Calculated properties

trigonal PtPdTe₂Se₂ (P3m1), (1+1) SL / SevenNet-l3i5 (machine-learned potential) (remark: doubtful: it relaxed to a cell whose proportions differ from the given one's by over 8%) / E_f: -0.35 eV atom⁻¹
trigonal GaInSb₂ (P3m1), (4+4) SL / PBEsol / E_f: -0.07 eV atom⁻¹
hexagonal VAlO₄ (P6₃mc) / PBE / E_f: -2.68 eV atom⁻¹
trigonal MoWSe₂S₂ (P3m1), (4+4) SL / MS2 (remark: doubtful: it includes the strain energy of another functional's geometry) / E_f: -0.74 eV atom⁻¹
trigonal Al₂B₂N₂AsP (P3m1), (2+2) SL / PBE / E_f: -0.63 eV atom⁻¹
Pt2NiPdSi2 (P-4m2), 2 + 2 superlattice / WC / E_f: -0.61 eV atom⁻¹
monoclinic Pt₂Ni₂GeSi₃ (Pm), (1+1) SL / PBEsol / E_f: -0.59 eV atom⁻¹
orthorhombic Zn₂GeSe₂S₂ (Fmm2), (3+3) SL / LDA / E_f: -0.57 eV atom⁻¹
SrBaHfZrO6 (P4mm), 1 + 1 superlattice / MACE-MPA-0 (machine-learned potential) / E_f: -3.44 eV atom⁻¹
Ga2AlInSb4 (Pmm2), 2 + 2 superlattice / PBE / E_f: -0.13 eV atom⁻¹
orthorhombic CdMg₂AsP (Pmm2), (3+3) SL / MACE-MPA-0 (machine-learned potential) / E_f: -0.36 eV atom⁻¹
cubic HfO₂ (Fm-3m) / MACE-MPA-0+D3(BJ) (machine-learned potential) / E_f: -3.75 eV atom⁻¹ [experiment: HfO2 (hafnia): formation enthalpy -1113 kJ/mol (298.15 K)]
monoclinic SnGe₃Te₂Se₂ (Cm), (4+4) SL / PBEsol / E_f: -0.20 eV atom⁻¹
orthorhombic Al₂PBr (Pmn2₁) / revTPSS (remark: doubtful: it includes the strain energy of another functional's geometry) / E_f: -0.28 eV atom⁻¹
trigonal Sn₂Ge₂S₃Se₄Te (P3m1), (4+4) SL / rev-vdW-DF2 / E_f: -0.23 eV atom⁻¹
orthorhombic Zr₂TiHfN₄ (Pmm2), (2+2) SL / optB88-vdW (remark: doubtful: it includes the strain energy of another functional's geometry) / E_f: -1.86 eV atom⁻¹
orthorhombic Cd₂Zn₂S₂TeSe (Fmm2), (1+1) SL / PBEsol / E_f: -0.57 eV atom⁻¹
LaBiTe2F2 (P3m1), 1 + 1 superlattice / PET-MAD-S 1.6 (machine-learned potential) / E_f: -2.02 eV atom⁻¹
orthorhombic NiCoSi₂ (Pmm2) / PBEsol / E_f: -0.56 eV atom⁻¹
cubic SnAlHf₆ (Pm-3) / rev-vdW-DF2 (remark: doubtful: it includes the strain energy of another functional's geometry) / E_f: -0.21 eV atom⁻¹
orthorhombic NbTaSc₂O₈ (Cmmm), (1+1) SL / PBE / E_f: -3.08 eV atom⁻¹
monoclinic PtSnSe₂S₂ (P2₁/m), (2+2) SL / rev-vdW-DF2 / E_f: -0.42 eV atom⁻¹
MnP-type PdSi (Pnma) / PET-OMAD-S (machine-learned potential) / E_f: -0.63 eV atom⁻¹ [experiment: formation enthalpy -57.7 kJ/mol (298 K)]
tetragonal SnTiSi₂Ge₄ (P-42m), (1+1) SL / PBE / E_f: 0.19 eV atom⁻¹